Formula & Symmetry & System & Functional & Remark & Result \\
\hline
anatase TiO2 & I41/amd & Co on Ti's site, charge -1, spin 2, about Cs symmetry, nucleus: O with 2 Ti at 1.86 to 1.94 Å and 1 Co at 1.99 Å, 1.99 Å from the atom with the most spin, mean of 2 alike & PBEsol on HSE06 geometries & - & isotropic hyperfine interaction with the oxygen-17 nucleus -16.9 MHz; uniaxial hyperfine constant b of the oxygen-17 nucleus (A∥ = a + 2b) -2.82 MHz; e²qQ/h for ¹⁷O -1.83 MHz; Voronoi atomic spin population ρ 0.102 electrons \\
initially bare diamond(100), with symmetric dimers (2×1), after adsorbing 4.0 HCl per nm² & - & removal of one surface atom as CCl(g), 1.01 nm² cell & RPBE//r2SCAN+rVV10 & not checked against measurements; an upper bound; its electronic state is in doubt; r2SCAN+rVV10's magnetism here may be an artefact & E$_{removal}$ (easiest site found, any ligands from the surface) 7.86 eV \\
cleavage of the Sn–O bond in the tin-oxo resist model cluster Sn(CH$_{3}$)(OH)$_{2}$-OSn(OH)$_{2}$CH$_{3}$ by aqueous HF & - & with 3 extra explicit water molecules and 1 M etchant, route where the new group first attaches to the metal & ωB97M-V/SMD//B3LYP-D4 & this method missed its lab check; includes the metal's uptake of water; the metal may hold too few waters; forms with a further bridge, which can be much lower, were left out & Gibbs free energy of the reactant complex relative to the separated reactants at 25 °C -20.4 kJ/mol; Gibbs free energy of the first transition state (Sn-F bond formation) relative to the separated reactants at 25 °C -8.7 kJ/mol; ΔG(INT) relative to isolated reactants (bond unbroken, new metal-bound group other than H₂O, T = 25 °C) -51.5 kJ/mol; free energy of the second transition state (Sn–O bond breaking) relative to the isolated reactants at 25 °C -26.3 kJ/mol; free energy of the product complex with respect to the isolated reactants at 25 °C -34.7 kJ/mol \\
amorphous SiO2 with 4.1 OH per nm² & - & etch step (*O)3SiF + HF(g) + NH3(g) → (*O)2SiF2 + *OH + NH3(g) (HF breaking the Si-O back bond, with NH3 as the proton's relay), at a site where one Si atom starts bonded to F at 1.59, O at 1.60, O at 1.63, O at 1.63 Å, 1.45 nm² cell & r2SCAN+rVV10 & this method missed its lab check on barriers; a better way to the gas may need less; one patch of a glass that a learned potential made; one site of one small amorphous model; the reference surface relaxed to a lower form; the surface is metastable, as it has a lower form & maximum energy climb along the path through desorption, from any state to a later one 0.76 eV \\
amorphous Ga-Zn oxide (Ga:Zn = 1:1) & - & O atom (bonded to 1 Ga and 2 Zn; 2.68 Å from the defect) at interstitial H (charge -1; as H on metal; nearest metals Zn at 1.7 Å, Ga at 1.8 Å, Zn at 3.1 Å, Zn at 3.2 Å and Ga at 3.2 Å) & DFT (r2SCAN) & not checked against measurements; a learned potential made the glass; usually not the lowest form at this charge; without the cell's charged background, about 0.2 eV higher per unit of positive charge; with the core hole its sign may differ & O 1s binding energy shift in the initial-state approximation, relative to the O mean in the pristine film -0.49 eV; initial-state chemical shift of the O 1s XPS binding energy from the same atom's defect-free value -0.10 eV \\
a shorted capacitor of polar (Pca21) Hf0.5Zr0.5O2 (001) between N-ended TiN(111) electrodes & - & 8 cation planes thick, ordered alloy, rock-salt TiN strained to fit the film, abrupt single-domain model, polarization counted from cubic fluorite, with 1/2 O added for each outermost cation at its top interface, polarized away from the top interface & RPBE on r2SCAN+rVV10 geometries & not checked against measurements; an electrode reconstructed; an electrode reconstructed in the reference capacitor & electron barrier shift ΔΦ$_{e}$ at the upper interface (nonstoichiometric minus stoichiometric) 0.41 eV \\
gaseous Ru(OOH)Cl3 & - & - & r2SCAN-D4//ωB97X-D3(BJ) & - & E$_{T}$ − E$_{S}$ 4.4 kJ/mol \\
HfO2 & Pca21 & Ti on Hf's site, charge +1, spin 1/2, about C1 symmetry, nucleus: Hf with 7 O at 2.03 to 2.26 Å, 2.26 Å from the atom with the most spin & r2SCAN on HSE06 geometries & a lower, rearranged state exists; the electron may be partly the host's own & Voronoi atomic spin population ρ -0.005 electrons \\
the reactant complex of the gas-phase protolysis AlH(CH3)2 + CH3C(O)OH → Al(CH3C(O)O)(CH3)2 + H2 & - & singlet & r2SCAN-D4//ωB97X-D3(BJ) & not checked against measurements & H − H(separated reactants) at 298 K -125.8 kJ/mol \\
N vacancy near the interface of SiO$_{2}$ on polar Al$_{0.25}$Ga$_{0.75}$N surfaces & - & 0.7 Å into the Al0.25Ga0.75N from interface 2, the N face, (000-1), of Al0.25Ga0.75N against SiO2, total charge +2, reaction: H in the N vacancy → the vacancy + H on a nearby anion & hybrid DFT (HSE06) & one path at one site in one model; may include a change elsewhere in the stack; the products have a lower arrangement; not checked against measurements & backward barrier 1.58 eV; reaction energy, ΔE -0.05 eV \\
step NiCl$_{2}$* + Al* → AlCl* + NiCl* on Ni$_{2}$Al$_{3}$(10-11) with Al termination & - & - & harmonic transition-state theory on RPBE//rev-vdW-DF2 & the saddle is only one stage's, and another may be higher; DFT didn't follow the whole path & log10 k$_{fwd}$ (s⁻¹ per site, unit coverages) at 200 °C 3.7; log10 k$_{fwd}$ (s⁻¹ per site, unit coverages) at 300 °C 5.3; log10 k$_{fwd}$ (s⁻¹ per site, unit coverages) at 400 °C 6.4; 300 °C reverse rate constant per site at unit coverages, log10(k/s⁻¹) 3.5 \\
interstitial H near the GeO$_{2}$/Ge(111) interface & - & 1.5 Å from interface 1 in a-GeO$_{2}$, bonded to 1 O for q = +1 and to 1 O for q = -1 & TASK & one site in one model; the H stays a proton, with its electrons on the stack's own atoms; the same calculation in HSE06 missed its lab check & Fermi energy relative to the Ge VBM at which charge states +1 and 0 are equally stable 0.22 eV; Fermi energy relative to the Ge VBM at which charge states 0 and -1 are equally stable 0.65 eV \\
bare Al(111) surface & - & Co atom (in C11H10Co2O5; bonded to 4 C, and to 3 Al of the surface) of the adsorbed product of the step CCTBA → CO* + C11H10Co2O5* (CCTBA dissociates at its Co-C bond), surface coverage 0.91 nm⁻² & RPBE ΔSCF on r2SCAN+rVV10 geometries & not checked against measurements; the product may have lower forms; less sure for a transition metal in a compound & core-level Co 2p3/2 binding-energy shift (relative to Co bonded to 5 C and Co in gaseous CCTBA, after adding the adsorbate-free surface's work function) -3.04 eV \\
the gas-phase protolysis SiCl(CH3)3 + CH3SH → SiCl(CH3)2(SCH3) + CH4 & - & - & PW6B95-D3(BJ)//ωB97X-D3(BJ) & the same calculation in ωB97M-V missed its lab check on activation energies & activation enthalpy at 298 K relative to the separated reactants on the singlet surface 203.4 kJ/mol \\
Si-I & - & K$_\text{Si}$, charge state 0, 1 unpaired spin, K displaced from the lattice site & HSE06 (partly with r2SCAN force constants) + T-matrix & not checked against measurements; leaves out scattering by the defect's spin or reorientation; from a small supercell, whose images affect the defect strongly; rough, as an atom is too loosely held to be harmonic & lowest-lying phonon scattering resonance frequency, phase-shift derived, sharp or broad 1.3 THz \\
aqueous cleavage of the Si-Si bond of SiH-Si at a corner of a ten-atom cage cut from silicon and capped with H, as on a (111) face (a cluster model of silicon) by F⁻ with NH4⁺ & - & with 3 extra waters treated explicitly, 1 mol L⁻¹ preassembled etchant, direct pathway involving no adduct & PBE0-D3(BJ)/SMD//B3LYP-D4 & this method missed its lab check; the change with temperature is unreliable; rough, as its top isn't a saddle; B3LYP-D4 and ωB97M-V disagree, so the saddle may be misplaced & log10 of the Eyring rate constant per bond (s⁻¹) at 80 °C and 1 M preassociated etchant -6.7 \\